Q: What does rev-vdW-DF2//r2SCAN+rVV10 give for the etch step (*O)3SiF + CF4(g) → (*O)2SiF2 + *OCF3 (CF4 breaking the Si-O back bond) on amorphous SiO2 with 4.1 F per nm² (at the Si that starts bonded to F at 1.56, O at 1.61, O at 1.62 and O at 1.64 Å, whose 1.64 Å bond breaks, 1.45 nm² cell) (remark: r2SCAN+rVV10 missed its lab check on barriers; one patch of a glass that a learned potential made; one site of one small amorphous model; the surface is metastable, as it has a lower form)?
A: The E_act (adsorbed reactants → TS) is 3.15 eV, the ΔE‡ measured from the separated reactants is 2.90 eV, the reverse barrier height is 4.23 eV and the overall barrier height (largest energy of any state relative to any preceding state) is 3.15 eV.

Task: estimate the PBEsol on HSE06 geometries result for the F_O–Nb_Hf complex in m-HfO2 (charge 0, spin 1, on the O site with 3 Hf at a mean 2.08 Å, about C1 symmetry, nucleus: O with 3 Hf at 2.12 to 2.24 Å and 1 Nb at 2.21 Å, 2.21 Å from the atom with the most spin).
Answer: a_iso(¹⁷O) 0.89 MHz, anisotropic ¹⁷O hyperfine coupling constant b (A∥ = a + 2b) -2.48 MHz, quadrupolar coupling constant χ of oxygen-17 -0.99 MHz and integrated spin magnetization in the atom's Voronoi volume 0.067 electrons